DFT results

We ran r2SCAN meta-GGA on Ra2SrIrO6 [Fm-3m, no. 225] and found that its hull distance is 0.0 meV/atom, its cohesive energy E_c is 5.16 eV per atom, its density ρ is 8.49 g/cm^3 and its energy of formation including the spin-orbit interaction is -2.273 eV per atom.
When UH2I2Cl2 [C2/m, no. 12] is calculated with r2SCAN+rVV10, the fully spin-polarised energy range at the top of the valence band is 1.16 eV and the energy separation between the spin-up and spin-down conduction band minima is 0.73 eV.